Simulation summary

PBEsol+SOC predicts that the (001) face of AmP (#225) (film thickness 16.8 Å) has a density of states within about 0.2 eV of the Fermi level of 2.113 states/eV per atom, a largest spin moment on one atom of 5.757 μB and a largest orbital moment on one atom, in size of 1.149 μB.
HSE06+D3(BJ) gives a sheet of Nb$_3$VTe$_8$ (#166) (number of layers: 1) (remark: not the ground state) a density of states within about 0.2 eV of the Fermi level of 0.212 states/eV per atom, a spin polarisation near the Fermi level of -5.42 % and a largest spin moment on one atom of 2.397 μB.
r²SCAN predicts that the (100) surface of ScRuNiSi2 (I-4m2) (9.6 Å film) has a density of states within about 0.2 eV of the Fermi level of 0.484 states/eV per atom.
HSE06 gives the (100) face of In$_2$AlSb$_3$ (#59) (film thickness 7.5 Å) a density of states within about 0.2 eV of the Fermi level of 0.326 states/eV per atom.
r²SCAN gives the (001) face of Ag$_8$Cu (#2) (film thickness 12.2 Å) a density of states within about 0.2 eV of the Fermi level of 0.261 states/eV per atom.
LDA gives the (110) face of CsCl-type ThSb (film thickness 16.2 Å) a density of states within about 0.2 eV of the Fermi level of 1.030 states/eV per atom.
LDA predicts that MgAu$_2$ZnAl (#156) has a density of states within about 0.2 eV of the Fermi level of 0.255 states/eV per atom.
HSE06 gives the (001) face of Co$_2$Ag$_2$Cu (#12) (film thickness 16.6 Å) a density of states within about 0.2 eV of the Fermi level of 0.246 states/eV per atom, a spin polarisation near the Fermi level of -10.31 % and a largest spin moment on one atom of 2.173 μB.
HSE06 predicts that the (100) surface of Y2InSn2 (P4/mbm) (15.4 Å film) (remark: doubtful) has a density of states within about 0.2 eV of the Fermi level of 0.324 states/eV per atom.
rev-vdW-DF2 predicts that a sheet of HfSTe (#6) (number of layers: 1) has a density of states within about 0.2 eV of the Fermi level of 0.165 states/eV per atom.
r²SCAN gives the (100) face of Ni$_5$Ga$_2$Sb (#139) (film thickness 7.5 Å) (remark: doubtful: the average over energy may be far from the value at the Fermi level itself, and can even change the other way) a density of states within about 0.2 eV of the Fermi level of 0.595 states/eV per atom.
LDA gives TaCu$_5$ (#123) a density of states within about 0.2 eV of the Fermi level of 0.497 states/eV per atom.
HSE06 gives the (110) face of Sc$_3$AuAl$_2$ (#123) (film thickness 4.8 Å) a density of states within about 0.2 eV of the Fermi level of 0.792 states/eV per atom.
rMS-RPBEl predicts that a (100) film of Rh$_2$CoSe$_6$ (thickness ≈ 9 Å, indices referred to the ordered cell, Te substituted for the outermost Se) (remark: doubtful: the average over energy may be far from the value at the Fermi level itself, and can even change the other way) has a density of states within about 0.2 eV of the Fermi level of 0.639 states/eV per atom.
r²SCAN predicts that the (10-10) face of VSn (#191) (film thickness 12.5 Å) has a density of states within about 0.2 eV of the Fermi level of 0.650 states/eV per atom.
BLYP predicts that W3MoCr2 (P4/mmm) has a density of states within about 0.2 eV of the Fermi level of 0.558 states/eV per atom.
MS-PBEl predicts that the (110) face of Ba$_2$SrGa (#123) (film thickness 14.5 Å) has a density of states within about 0.2 eV of the Fermi level of 0.856 states/eV per atom.
MS0 predicts that Sc4HfAl2 (R-3m) has a density of states within about 0.2 eV of the Fermi level of 0.951 states/eV per atom.
OFR2 gives KGa (#62) (remark: doubtful) a density of states within about 0.2 eV of the Fermi level of 0.171 states/eV per atom.
r²SCAN predicts that the (110) face of TaRu$_3$Al$_2$ (#123) (film thickness 4.3 Å) has a density of states within about 0.2 eV of the Fermi level of 1.139 states/eV per atom.
HSE06 gives Au4Cu2Zn3 (C2/m) a density of states within about 0.2 eV of the Fermi level of 0.232 states/eV per atom.
HSE06 gives the (11-20) surface of MnCuGa (P-6m2) (8.1 Å film) a density of states within about 0.2 eV of the Fermi level of 0.306 states/eV per atom, a spin polarisation near the Fermi level of -28.32 % and a largest spin moment on one atom of 4.194 μB.
SG4 gives orthorhombic UB$_2$C a density of states within about 0.2 eV of the Fermi level of 1.098 states/eV per atom.
r²SCAN gives the (100) surface of U2Ir2Sn (P4/mbm) (11.4 Å film) a density of states within about 0.2 eV of the Fermi level of 1.080 states/eV per atom, a spin polarisation near the Fermi level of 54.97 % and a largest spin moment on one atom of 2.447 μB.